DFT results

Q: What does ωB97M-V/SMD//B3LYP-D4 give for IM2 (aqueous Si–O cleavage by HF2⁻, SiF3-OSi(OH)3 cluster model of SiO2) (4 further explicit waters, etchant at 1 mol/L, associative path; at this point: adduct)?
A: The WBI of the Si–O bond to the leaving group is 0.55, the central Si atomic charge (IAO) is 1.98 e and the q_IAO(leaving O) is -1.04 e.

Q: What does ωB97M-V/SMD//B3LYP-D4 give for the second intermediate in the aqueous cleavage of the Si-O bond of Si(NH2)(OH)2-OSiH3 (a cluster model of silicon oxynitride) by HO2⁻ (keeping its O-O bond) (3 further explicit waters, etchant at 1 mol/L, associative path; at this point: adduct)?
A: The WBI of the Si–O bond to the leaving group is 0.64, the central Si atomic charge (IAO) is 1.85 e and the q_IAO(leaving O) is -1.03 e.

Q: What does ωB97M-V/SMD//B3LYP-D4 give for transition state 4 for F⁻-mediated Si-O bond scission in SiF3-OSiH3, a cluster model of SiO2, in aqueous solution (4 further explicit waters, etchant at 1 mol/L, associative path; at this point: H transfer)?
A: The WBI of the Si–O bond to the leaving group is 0.43, the central Si atomic charge (IAO) is 1.96 e and the q_IAO(leaving O) is -0.91 e.

Q: What does ωB97M-V/SMD//B3LYP-D4 give for the first transition state in the aqueous cleavage of the Si-O bond of Si(OSiH3)(OH)2-OH (a cluster model of SiO2) by HF with HCl (3 further explicit waters, etchant at 1 mol/L, its parts already together, associative path; at this point: Si-F forms and 3 H transfers)?
A: The WBI of the Si–O bond to the leaving group is 0.76, the central Si atomic charge (IAO) is 1.92 e, the q_IAO(leaving O) is -0.91 e and the Si-F Wiberg bond order (forming bond) is 0.21.

Q: What does ωB97M-V/SMD//B3LYP-D4 give for the first intermediate in the aqueous cleavage of the Si-O bond of Si(OH)2-O in the ring Si(OH)2O(SiH2O)4 (a cluster model of SiO2) by two HF (3 further explicit waters, etchant at 1 mol/L, its parts already together, associative path; at this point: adduct)?
A: The WBI of the Si–O bond to the leaving group is 0.51, the central Si atomic charge (IAO) is 1.91 e, the q_IAO(leaving O) is -0.98 e and the WBI(Si–F, new bond) is 0.48.